Crystal, Symmetry, Theory, Result
Ba2GaSn3, Pmm2, r²SCAN, wavelength of the reflectance dip 470 nm; R at the reflectance dip 40 %
C26H36N2O10Zn, C2, r2SCAN+rVV10, volume 9.0 Å³ per atom
beta-K2SO4-type Cs2O4Se, -, r²SCAN, zz component of the Se electric-field-gradient tensor in its principal axis system -0.74 ×10²¹ V/m²; asymmetry parameter of the electric field gradient at Se 0.66
Ba2S6ThU, P21/c, HSE06, computed energy band gap 2.61 eV
CIrTi3, Imma, r²SCAN, zz component of the C electric-field-gradient tensor in its principal axis system -0.23 ×10²¹ V/m²; asymmetry parameter of the electric field gradient at C 0.75
Ca2Ag3TaO6, C2/m, r²SCAN, elastic stiffness constant C46 -1.9 GPa
KH4C2PO6, P21, r²SCAN, elastic stiffness constant C44 14.0 GPa; elastic stiffness constant C55 17.8 GPa; elastic stiffness constant C66 11.9 GPa; elastic stiffness constant C15 10.2 GPa; elastic stiffness constant C25 -3.1 GPa; elastic stiffness constant C35 7.7 GPa
MgAu2Zn, P4/mmm, r²SCAN, Re(ε) at 633 nm -21; ε2 at 633 nm 25